Task: estimate the r2SCAN+rVV10 result for As1 Cr2 O6 Sb1 (R3, no. 146).
Answer: total magnetic moment per atom 0.00 Bohr magnetons per atom

Task: estimate the GGA-PBE result for CsVTe2 (I-4m2).
Answer: total magnetic moment per atom 0.50 Bohr magnetons per atom

Task: estimate the r2SCAN+rVV10 result for Cu1 Mn1 O3 (P-1, no. 2).
Answer: total magnetic moment per atom 0.40 Bohr magnetons per atom

Q: What does r2SCANh give for F2 Ra2 Te1 (P4/mmm, no. 123)?
A: The total magnetic moment per atom is 0.00 Bohr magnetons per atom.

Q: What does r²SCAN give for Lu3TaN4 (Pm-3m)?
A: The total magnetic moment per atom is 0.00 Bohr magnetons per atom.

Q: What does r²SCAN give for Ir1 O7 Sr4 (P-421m, no. 113)?
A: The total magnetic moment per atom is 0.00 Bohr magnetons per atom.

Task: estimate the r²SCAN result for Mn4 S8 Ta1 (C2/m, no. 12) (remark: the magnetic order is undecided).
Answer: total magnetic moment per atom 0.08 Bohr magnetons per atom

Task: estimate the r²SCAN result for Ge3 Li2 Mg5 (P3m1, no. 156).
Answer: total magnetic moment per atom 0.00 Bohr magnetons per atom

Q: What does HSE06+D3 give for Sb2 Se2 Te1 (R3m, no. 160)?
A: The total magnetic moment per atom is 0.00 Bohr magnetons per atom.

Task: estimate the r²SCAN result for YRu4B4 (P42/nmc).
Answer: total magnetic moment per atom 0.00 Bohr magnetons per atom

Q: What does r²SCAN give for Ca3 Eu1 O5 Yb1 (P4/nmm, no. 129) (remark: the magnetic order is undecided)?
A: The total magnetic moment per atom is 0.69 Bohr magnetons per atom.

Task: estimate the r²SCAN result for Al1 Mo1 O4 (C2/m, no. 12).
Answer: total magnetic moment per atom 0.00 Bohr magnetons per atom